Calculated properties

With DFT (r2SCAN), we obtain for an O atom (neighbours Ga at 1.78 Å (which has 4 O), Zn at 1.91 Å (4 O), Zn at 2.03 Å (3 O); 2.67 Å from the defect) at an O vacancy holding one H (charge -1; as H on metal; the missing O was bonded to 1 In, 1 Ga and 2 Zn; nearest metals Zn at 1.8 Å, In at 2.0 Å, Ga at 2.2 Å, Zn at 2.3 Å and In at 3.4 Å) in amorphous InGaZnO₄ generated with a cooling rate of 270 K/ps (remark: such values missed their lab check; a learned potential made the glass; it may ionize in a larger cell; metals trap two of the electrons, and in HSE06 such forms are almost never as stable as charge +1; includes a lasting rearrangement of the glass) a C_Q (e²qQ/h) of ¹⁷O of -4.71 MHz and an electric-field-gradient (EFG) asymmetry η of 0.61.